Calculated properties

We ran rev-vdW-DF2 on Al(C2H5)(hfac) adsorbed on Al/Cu-terminated θ-CuAl2(101) (hfac: hexafluoroacetylacetonate) and found that its length of the longest Al-O bond within the adsorbed species is 1.89 Å, its length of the longest O-C bond within the adsorbed species is 1.45 Å and its length of the longest C-F bond within the adsorbed species is 1.36 Å.